DFT results

CoSi(110) on a PbTi₃O₇(100) substrate was studied in r²SCAN+rVV10 (remark: this method failed a lab check: work of separation), where its work of separation per unit area equals 0.83 J/m².

the C(111) (diamond type)/Sr(111) interface was studied in r²SCAN+rVV10 (remark: this method failed its lab check), where its interface separation energy equals 1.53 J/m², its W_adh (upper limit 2 × metal surface energy) equals 0.86 J/m² and its Young's contact angle equals 0 °.

RbIO₃(112̄0)/ZrS₂(0001) was studied in r²SCAN+rVV10 with HSE06 band edges, where its valence band step from ZrS₂ to RbIO₃ equals 0.25 eV and its conduction band step from ZrS₂ to RbIO₃ equals 2.17 eV.

the TaN(110) (rock salt type)/Al(111) interface was studied in r²SCAN+rVV10, where its vertical distance across the interface equals 2.09 Å.

Within r²SCAN+rVV10, Ta₂O₅(100) on a Ru(0001) substrate (remark: this method missed its lab check) is found to have a film material's bulk static relative permittivity normal to the interface of 28.0 and an optical dielectric constant of the film's bulk crystal along the film normal of 5.12.

the X1 oxyorthosilicate-structured La₂SiO₅(1̄01)/Mg(0001) interface was studied in r²SCAN+rVV10, where its vertical distance across the interface equals 1.96 Å.

Within a dielectric-dependent hybrid + SOC, a β-(Al₀.₂₅Ga₀.₇₅)₂O₃/β-Al₀.₇₅In₀.₂₅GaO₃ heterostructure on a (001) β-Ga₂O₃ substrate (remark: this method failed a lab check: barrier for holes) is found to have a valence band step from β-Al0.75In0.25GaO3 to β-(Al0.25Ga0.75)2O3 of 0.054 eV.

ZrSi₂(021) on a BiFeO₃(112̄0) substrate was studied in r²SCAN+rVV10, where its d_min (film–substrate) equals 1.66 Å and its interface dipole equals -0.03 eV.

Within HSE06 + SOC, an AlGaN (Al fraction 0.5)/GaN heterostructure on a (0001) Al₀.₅Ga₀.₅N substrate (remark: this method failed a lab check: barrier for holes) is found to have a valence band step from GaN to Al₀.₅Ga₀.₅N of -0.433 eV.

monolayer SnSe₂ stacked on monolayer HfSSe was studied in r²SCAN+rVV10 with HSE06 band edges (remark: this method failed a lab check: barrier for holes), where its valence band step from SnSe₂ to HfSSe equals 0.315 eV.

Within r²SCAN+rVV10, the TiAl-terminated antiperovskite-structured Ti₃AlN(001)/Cu(111) interface is found to have a vertical distance across the interface of 2.16 Å.

Within r2SCAN, GaN(0001̄) with a Ca overlayer is found to have an interface energy E_int of -0.44 J/m².

the Nb-terminated 211 MAX-structured Nb₂AlC(0001)/CuZn(110) interface was studied in r²SCAN+rVV10, where its interface separation energy equals 4.09 J/m², its W_adh (upper limit 2 × metal surface energy) equals 3.23 J/m², its Young's contact angle equals 0 ° and its vertical distance across the interface equals 2.25 Å.

Within r²SCAN+rVV10, PdSe₂(001) on a PrSF(001) substrate is found to have a work of separation per unit area of 0.56 J/m², a d_min (film–substrate) of 3.30 Å and an interface dipole of -0.53 eV.

Cmmm BiTi8O7(010) on P63/mmc SrCuAs(10-12) was studied in r²SCAN+rVV10 with HSE06 band edges (remark: this method failed a lab check: a barrier's change between two metals on one substrate), where its barrier height ΦBn equals 0.43 eV and its barrier height ΦBp equals 0.09 eV.

Within r²SCAN with HSE06 band edges, Ge(110) with a NbNi₃ overlayer (remark: this method failed its lab check) is found to have a barrier height ΦBn of 0.54 eV and a barrier height ΦBp of 0.11 eV.

Within r2SCAN, the Al₂O₃/largely disordered AlSc interface, with 4.5 interfacial O atoms per nm² (remark: a learned potential made the glass; this method failed its lab check) is found to have an effective work function (EWF) of 3.302 eV.

Cmce BaSiN2(010) on R-3m KLaO2(10-14) was studied in r²SCAN+rVV10, where its work of separation per unit area equals 0.66 J/m², its d_min (film–substrate) equals 2.67 Å and its interface dipole equals -0.57 eV.

Pbcn Mo2C(101) on R-3m BaNiF6(11-20) was studied in r²SCAN+rVV10 with HSE06 band edges (remark: this method failed a lab check: a barrier's change between two metals on one substrate), where its barrier height ΦBn equals 0.50 eV and its barrier height ΦBp equals 3.49 eV.

Within r²SCAN+rVV10, Cu₃Sn(100) on a Gd₃GaO₆(110) substrate (remark: this method failed a lab check: work of separation) is found to have a work of separation per unit area of 0.91 J/m².

Within r²SCAN+rVV10, HoMg(100) on a SrHCl(001) substrate is found to have a d_min (film–substrate) of 2.79 Å and an interface dipole of 0.48 eV.

Ru(101̄0) on a Ni₃P(110) substrate was studied in r²SCAN+rVV10, where its work of separation per unit area equals 4.19 J/m², its d_min (film–substrate) equals 2.26 Å and its contact potential difference Φ(Ru) − Φ(Ni₃P) equals -0.03 eV.

Within r²SCAN+rVV10, SrTiO₃(110) on an InSb(110) substrate is found to have a work of separation per unit area of 0.35 J/m², a d_min (film–substrate) of 2.01 Å and an interface dipole of 0.48 eV.

Within r²SCAN+rVV10, MoO₃(100) on a ZnGa₂O₄(100) substrate is found to have a work of separation per unit area of 0.81 J/m², a d_min (film–substrate) of 1.90 Å and an interface dipole of -0.23 eV.

Within r2SCAN, ZnO(0001) with a LaCu₂ overlayer is found to have an interface energy E_int of -3.65 J/m².

Within r2SCAN, the HfO₂/crystalline Nb₃W interface, with 7 interfacial O atoms per nm² (remark: a learned potential made the glass) is found to have a work function Φ of the detached electrode of 5.328 eV and an unrelaxed work of separation of 3.296 J/m².

the ζ-Fe2N-structured Mo₂C(110)/Tl(0001) interface was studied in r²SCAN+rVV10, where its interface separation energy equals 2.07 J/m², its W_adh (upper limit 2 × metal surface energy) equals 0.94 J/m², its Young's contact angle equals 0 ° and its vertical distance across the interface equals 1.89 Å.

an InGaAs (In fraction 0.8125)/InAlAs (In fraction 0.8125) heterostructure on a (110) In₀.₈₁₂₅Al₀.₁₈₇₅As substrate was studied in HSE06 + SOC, where its conduction band step from In₀.₈₁₂₅Ga₀.₁₈₇₅As to In₀.₈₁₂₅Al₀.₁₈₇₅As equals 0.225 eV, its valence band step from In₀.₈₁₂₅Al₀.₁₈₇₅As to In₀.₈₁₂₅Ga₀.₁₈₇₅As equals 0.100 eV, its computed band gap Eg of In₀.₈₁₂₅Ga₀.₁₈₇₅As equals 0.390 eV and its computed band gap Eg of In₀.₈₁₂₅Al₀.₁₈₇₅As equals 0.715 eV.

FePt3 on ZnO(10-10) was studied in r²SCAN with HSE06 band edges (remark: this method failed its lab check), where its barrier height ΦBn equals 0.41 eV and its barrier height ΦBp equals 2.09 eV.

Within r²SCAN+rVV10, P6/mmm HfB2(11-20) on P-1 CaGe2O5(100) is found to have a d_min (film–substrate) of 1.41 Å and an interface dipole of -0.66 eV.

Within r²SCAN with HSE06 band edges, PdSi on Si(111), with segregated F (remark: this method failed its lab check) is found to have a barrier height ΦBn of 0.30 eV and a barrier height ΦBp of 0.82 eV.

cubic ZnS(100) on a BiO₂(100) substrate was studied in r²SCAN+rVV10, where its work of separation per unit area equals 1.24 J/m², its d_min (film–substrate) equals 1.96 Å and its interface dipole equals 1.52 eV.